WTaC₂ (R3̄m, no. 166) was studied in r²SCAN, where its volume per atom equals 10.7 Å^3/atom.
The (21̄1̄2) surface plane of Al₂Ni₆O₉ (P3̄1m, no. 162) was studied in r²SCAN, where its E_surf equals 1.14 J/m^2.
Fe4Sb5Te3 (P1) was studied in r²SCAN, where its theoretical density equals 7.90 g/cc, its energy relative to competing phases equals 77 meV atom⁻¹, its cohesive energy per atom equals 3.17 eV per atom and its density of states at the Fermi level equals 0.22 per eV per atom.
AlZrPt₂ (P6₃/mmc, no. 194) was studied in PBEsol, where its modulus of elasticity in shear equals 71 GPa and its E-modulus equals 190 GPa.
Within PBEsol, the (110) surface plane of ordered OsSiTe₀.₅Se₀.₅ (P2₁, no. 4) (remark: may be polar) is found to have an E_surf of 1.40 J/m^2.
The (0001) surface of Th8Zn5Ga3Si10 (P3m1) was studied in r²SCAN, where its E_surf equals 0.50 J/m^2.
N on O's site in double perovskite Ba2ScTaO6 (Fm-3m) was studied in the study of a defect (r2SCAN, against HSE06's band edges), where its ΔHf of the defect at EF = E_VBM + Eg/2 in its most favorable growth limit equals 1.47 eV.
Within r²SCAN, the (21-31) surface of Ba8As3Te3 (R3) (remark: on the first side of (21−31), N next to Ba, H to As and Ba) is found to have an energy barrier for NH₃ dissociation from the molecularly adsorbed state (r²SCAN) of 0.71 eV, a DFT-r2SCAN transition-state energy for bond cleavage in NH₃ of -0.03 eV and an adsorption energy ΔE_ads of NH₃ dissociated into neighboring fragments, calculated with r2SCAN of -0.51 eV.